First-principles data

Q: What does DFT-PBEsol give for the band of the symmetric Si-C stretch of CH3 bonded to Si (one mode per cell) at the reacting site after the step SiMe2(NMe2)2 → SiMe2(NMe2)* + NMe2* on bare α-Al2O3(0001) (1.4 nm² cell) (remark: other bonds also changed, which the equation doesn't show; the product may have lower forms)?
A: The mean bond distance of the stretching bonds is 1.845 Å.

Q: What does DFT-r2SCAN give for vacancy-mediated Zr diffusion in ditungsten carbide (W₂C) (P3̄1m, #162) (substitutional on the W site, paired with V_W) (remark: not checked against measurements; activation energies built on it missed their lab check)?
A: The barrier to migration parallel to the (001) plane is 3.12 eV, the upper bound on the 3D migration barrier is 3.17 eV and the highest saddle-point energy for solute jumps, relative to the most stable solute–vacancy pair is 2.66 eV.

Q: What does ωB97M-V/SMD//B3LYP-D4 give for the first transition state in the aqueous cleavage of the In-P bond of In(OH)2(H2O)-PH2 (a cluster model of InP) by acid hydrolysis with H3O⁺ (3 further explicit waters, etchant at 1 mol/L, hydrolysis; at this point: 3 H transfers)?
A: The In–P(leaving group) Wiberg bond index is 0.74, the intrinsic atomic orbital partial charge on the central indium atom is 1.44 e and the IAO charge q(P) of the leaving atom is -0.04 e.

Task: estimate the r2SCAN+rVV10 result for antipolar Pbca-ZrO₂ with 12.5% of the host cations replaced by gallium and 3.12% of the oxygen sites left vacant to compensate (lattice-matched to the polar phase's (111) plane under +2% biaxial strain, own minimum-energy orientation, cation disorder from a single Zr₂₈Ga₄O₆₂ SQS).
Answer: average effective coordination number of Ga 5.0, average bond length l_av of Ga 1.970 Å, average effective coordination number of Zr 6.5, average bond length l_av of Zr 2.148 Å, average effective coordination number of O 3.3 and average bond length l_av of O 2.124 Å

Task: estimate the LAK on r2SCAN geometries result for a Ga atom (bonded to 4 O at 1.77 to 1.88 Å) in amorphous In-Ga-Zn oxide (In:Ga:Zn = 1:3:6) (defect-free, quenched sample 6) (remark: such values missed their lab check; a learned potential made the glass; the sign means little, as η is near 1).
Answer: ⁷¹Ga QCC (C_Q) -16.2 MHz

Task: estimate the r2SCAN+rVV10 result for an O atom (bonded to C, and to Pt of the surface) of intact adsorbed acetic acid on clean Pt(111) (adsorbed at an areal density of 0.94/nm²).
Answer: interatomic distance between bonded O and C atoms 1.24 Å, O–Pt bond length to the surface 2.16 Å and height z (z = 0 at the top heavy atom of the adsorbate-free surface) 2.2 Å

Q: What does DFT-HSE06 give for Hf-site Co in HZO (HfZrO₄) (Pc, #7) (polar orthorhombic phase, Hf and Zr in alternate (001) planes, charge -3, spin 1, about C1 symmetry, nucleus: O with 2 Zr at 1.97 to 2.04 Å, 1 Co at 2.02 Å and 1 Hf at 2.88 Å, 2.02 Å from the atom with the most spin)?
A: The ¹⁷O principal hyperfine coupling constant (smallest in magnitude) is -8.76 MHz, the intermediate-magnitude principal value of the ¹⁷O hyperfine tensor is -9.35 MHz, the oxygen-17 hyperfine interaction tensor eigenvalue farthest from zero is -15.6 MHz and the core contribution to the ¹⁷O Fermi contact term is 1.09 MHz.

Q: What does harmonic transition-state theory on RPBE//rev-vdW-DF2 give for the reaction Al(C2H5)2I* → Al(C2H5)I* + C2H5* on Al-terminated D023-ZrAl3(110) (remark: no saddle, as the path falls straight to the products; a reactant or product has no intact minimum; further bonds break past the saddle)?
A: The log10 k_b (s⁻¹ per site, unit coverages) at 300 °C is 9.1.

Task: estimate the harmonic transition-state theory on optB88-vdW//rev-vdW-DF2 result for the reaction TaF₅* → TaF₄* + F* on Al-terminated Al₃Ta(110) precovered with 3.6 CH₃CH(CH₂)CH₃ per nm² (supercell area of 1.4 nm²) (remark: the same calculation in rev-vdW-DF2 missed its lab check on clean surfaces' barriers; the layer rearranges into a higher form than its reference, and a lower one may exist; any barrier to entering the layer is left out; may be too fast, as any rise to the separated fragments isn't counted).
Answer: log10 γ (reaction probability per gas-phase collision with the surface, no blocking by the layer, 300 °C) 0.0

Q: What does r2SCAN with semicore states give for an O atom (bonded to 4 In at 2.09 to 2.39 Å) (the higher in coupling of 2 such) in amorphous In-Zn oxide (In:Zn = 5:1) (defect-free, quenched sample 3) (remark: such values missed their lab check; a learned potential made the glass)?
A: The nuclear quadrupole coupling constant C_Q of ¹⁷O is 2.43 MHz.

Task: estimate the LAK on r2SCAN geometries result for an O atom (bonded to 2 In, 1 Ga and 1 Zn; 3.32 Å from the defect) at an O vacancy holding one H (charge -1; as H on metal; the missing O was bonded to 1 In, 1 Ga and 1 Zn; nearest metals Zn at 1.5 Å, Ga at 1.8 Å, In at 2.0 Å, Ga at 2.7 Å and Zn at 3.5 Å) in amorphous In-Ga-Zn oxide (In:Ga:Zn = 2:1:1) (remark: such values missed their lab check; a learned potential made the glass; the structure isn't a minimum in HSE06; it may ionize in a larger cell; metals trap two of the electrons, and in HSE06 such forms are almost never as stable as charge +1).
Answer: nuclear quadrupole coupling constant C_Q of ¹⁷O 2.76 MHz

Task: estimate the r2SCAN+rVV10 result for the band of the bend of CH bonded to two C and W (the lower in wavenumber of 2 such; 2 modes per cell) at the reacting site after the step RuCp2 → Ru(C5H5)* + C5H5* on bare W(110) (1.1 nm² cell) (remark: such values missed their lab check in r2SCAN+rVV10; the product may have lower forms).
Answer: intensity-weighted harmonic frequency ΣI_iω_i/ΣI_i 718 cm^-1

Q: What does r2SCAN on r2SCAN+rVV10 geometries give for a Si atom (in Cl2HSi; bonded to H and 2 Cl, and to 4 Cu of the surface) of reacted SiHCl3 (split into Cl2HSi (on Cu) and Cl (on Cu)) on clean Cu(100) (adsorbed at an areal density of 0.99/nm²) (remark: other products may be lower)?
A: The atoms-in-molecules (AIM) charge on Si in the ground state is 1.75 e, the Q_Bader of Si (final state, incl. core-hole charge) is 0.92 e and the Bader electrons gained by the adsorbate upon core-hole creation (overestimates the charge transfer) is 1.05.

Task: estimate the LAK on r2SCAN geometries result for an H atom (neighbours Zn at 1.70 Å (which has 3 O), Zn at 1.80 Å (4 O); nearest O at 2.60 and 2.61 Å; H at 1.62 Å) at two interstitial H from a split H2 (charge 0; as one H on metal and a hydroxyl; the metals nearest to either H are Zn at 1.7 Å, Zn at 1.8 Å, Zn at 2.2 Å, In at 2.6 Å and In at 2.8 Å) in amorphous 2:1:3 indium-gallium-zinc oxide (remark: such values missed their lab check, which had only other elements; a learned potential made the glass).
Answer: ²H quadrupole coupling constant C_Q 0.050 MHz and asymmetry parameter η of the electric field gradient tensor 0.35

Q: What does transition-state theory with Eckart tunneling on ωB97M-V//ωB97X-D3(BJ) give for the gas-phase conversion of SiH₂I₂ to SiHI₂NHN(CH₃)₂ via protonolysis by (CH₃)₂NNH₂ with release of H₂ (remark: this method missed its lab check on rates)?
A: The log10 of the high-pressure-limit rate constant (cm³ molecule⁻¹ s⁻¹) at 100 °C is -34.1, the log10 of the high-pressure-limit rate constant (cm³ molecule⁻¹ s⁻¹) at 200 °C is -30.4, the log10 of the high-pressure-limit rate constant (cm³ molecule⁻¹ s⁻¹) at 300 °C is -27.9 and the log10 of the high-pressure-limit rate constant (cm³ molecule⁻¹ s⁻¹) at 400 °C is -26.1.

Task: estimate the DFT-r2SCAN result for K on Mo's site in MoC (P-6m2) (rich limits set by the pure elements or spontaneous vacancies, ignoring other compounds) (remark: not checked against measurements).
Answer: dissolution energy of K from bulk K (Mo-rich) 10.08 eV and dissolution energy of K from bulk K (C-rich) 9.65 eV